DFT results

* InAs0.8125P0.1875/Cd0.3125Mg0.6875Se0.625Te0.375 heterojunction, (110) orientation, at the in-plane lattice constant of CdS0.75Te0.25: HSE06 + SOC VBO (first layer relative to the second layer) 0.827 eV, calculated Eg(first layer) 0.496 eV, calculated Eg(second layer) 2.28 eV
* vertical WSeTe/MoTeS heterostructure of monolayers: r2SCAN+rVV10 with HSE06 band edges (remark: unreliable, as it has next to no gap) CBO (top layer relative to the bottom layer) 1.30 eV
* Ni2In3(01-11) deposited on TeO2(101): r2SCAN+rVV10 closest atomic contact across the interface 2.04 Å, interface dipole -0.633 eV
* Zr3Sb (I-4): revTPSS ρ 7.21 g/cm3, DOS at the Fermi level 0.73 per eV per atom
* AlAs(110)/InGaO3(11-20): r2SCAN+rVV10 with HSE06 band edges VBO (film relative to the substrate) 2.83 eV, CBO (film relative to the substrate) 1.51 eV
* Ga2Te5(101) deposited on Ca3SiO(100): r2SCAN+rVV10 interface separation energy 1.37 J/m^2, closest atomic contact across the interface 2.35 Å, interface dipole 2.69 eV
* GaSb(110)/ZrSe3(001): r2SCAN+rVV10 with HSE06 band edges VBO (film relative to the substrate) 0.556 eV, CBO (film relative to the substrate) 0.224 eV
* NdScO3(100)/tetragonal BaTiO3(110): r2SCAN+rVV10 with HSE06 band edges (remark: 4f levels left out) VBO (film relative to the substrate) -0.173 eV, CBO (film relative to the substrate) 2.66 eV
* P-4m2 Ga2AsP(100) [zincblende (110)] on Pn-3m Ag2O(110): r2SCAN+rVV10 interface separation energy 1.81 J/m^2, closest atomic contact across the interface 1.86 Å, interface dipole 0.631 eV
* Na(100) deposited on Zr5Al3C(10-10): r2SCAN+rVV10 interface separation energy 1.22 J/m^2, closest atomic contact across the interface 3.14 Å, V_CPD -1.99 eV
* Pnma Co2Si(100) on C2/c BiVO4(010): r2SCAN+rVV10 closest atomic contact across the interface 1.79 Å, interface dipole -1.19 eV
* Pt(111) deposited on InTaO4(010) (wolframite type): r2SCAN+rVV10 vertical distance across the interface 2.08 Å
* monolayer TiS3 on 1T-TaS2: r2SCAN+rVV10 with HSE06 band edges (remark: this method failed a lab check: a barrier's change between two contacts, against spectra) n-type barrier height 0.590 eV, p-type barrier height 0.526 eV
* V2AlC(0001) deposited on NbP(101): r2SCAN+rVV10 interface separation energy 4.42 J/m^2, closest atomic contact across the interface 2.23 Å, V_CPD 0.364 eV
* R3m Sb2TeSe2(0001) on C2/c SrAl4O7(110), fit 2: r2SCAN+rVV10 with HSE06 band edges VBO (film relative to the substrate) 1.94 eV, CBO (film relative to the substrate) -3.15 eV
* vertical InSe/PtTeSe heterostructure of monolayers: HSE06 with r2SCAN's spin-orbit shift calculated Eg(bottom layer) 1.13 eV, calculated Eg(top layer) 2.39 eV
* Pa-3 PtP2(110) on I-42d CuInS2(110): r2SCAN+rVV10 with HSE06 band edges VBO (film relative to the substrate) -0.0247 eV, CBO (film relative to the substrate) 0.544 eV
* As2O5(100)/monoclinic Ga2O3(100): r2SCAN+rVV10 with HSE06 band edges VBO (film relative to the substrate) -0.390 eV, CBO (film relative to the substrate) -0.768 eV
* vertical AlOCl/In2Se3-oct heterostructure of monolayers: r2SCAN+rVV10 with HSE06 band edges CBO (top layer relative to the bottom layer) 4.02 eV
* R-3c IrF3(10-14) on F-43m ZnSe(110): r2SCAN+rVV10 interface separation energy 1.87 J/m^2, closest atomic contact across the interface 1.93 Å, interface dipole 2.27 eV
* YNbO4(010)/MgF2(100): r2SCAN+rVV10 with HSE06 band edges VBO (film relative to the substrate) 2.08 eV, CBO (film relative to the substrate) -2.37 eV
* Mo0.25W0.75Se2 on ZrNI: HSE06 with r2SCAN's spin-orbit shift calculated Eg(bottom layer) 1.17 eV, calculated Eg(top layer) 1.74 eV
* CdS0.875Te0.125/Zn0.75Cd0.25Se0.875Te0.125 heterojunction, (001) orientation, at the in-plane lattice constant of InP: HSE06 + SOC CBO (second layer relative to the first layer) 0.414 eV, VBO (first layer relative to the second layer) -0.338 eV, calculated Eg(first layer) 1.63 eV, calculated Eg(second layer) 1.70 eV
* vertical BiOI/MoS2 heterostructure of monolayers: r2SCAN+rVV10 binding energy between the layers 14.1 meV/Å^2, d_interlayer 3.62 Å, interface dipole -0.0732 eV
* PtGe(011) on GeSe(100): r2SCAN+rVV10 with HSE06 band edges (remark: this method failed a lab check: a barrier's change between two metals on one substrate) n-type barrier height 0.734 eV, p-type barrier height 0.598 eV
* CoPt(100) on hexagonal BN(0001): r2SCAN+rVV10 with HSE06 band edges (remark: this method failed a lab check: a barrier's change between two metals on one substrate) n-type barrier height 2.14 eV, p-type barrier height 3.38 eV
* Cu2CdSnTe4(001)/Zn2SnO4(001) [spinel (100)]: r2SCAN+rVV10 with HSE06 band edges VBO (film relative to the substrate) 2.01 eV, CBO (film relative to the substrate) -0.295 eV
* In0.1875Al0.5Ga0.3125As/GaAs on In0.1875Al0.5Ga0.3125As(110): HSE06 + SOC CBO (second layer relative to the first layer) -0.385 eV, VBO (first layer relative to the second layer) -0.310 eV, calculated Eg(first layer) 1.71 eV, calculated Eg(second layer) 1.02 eV
* Immm Na2PtO2(011) on Pna21 ZnSiN2(100): r2SCAN+rVV10 interface separation energy 1.73 J/m^2, closest atomic contact across the interface 1.80 Å, interface dipole -4.23 eV
* Im-3m Mo(110) on P-3m1 CaMg2Sb2(0001), fit 2: r2SCAN+rVV10 with HSE06 band edges (remark: this method failed a lab check: a barrier's change between two metals on one substrate) n-type barrier height 0.0492 eV, p-type barrier height 1.13 eV
* DyH2(111) deposited on Al(111), lattice match 2: r2SCAN+rVV10 interface separation energy 1.53 J/m^2, closest atomic contact across the interface 2.45 Å, V_CPD -1.22 eV
* Pnma Ni2Si(100) on Pbca ZnAs(100): r2SCAN+rVV10 closest atomic contact across the interface 2.28 Å, interface dipole -0.712 eV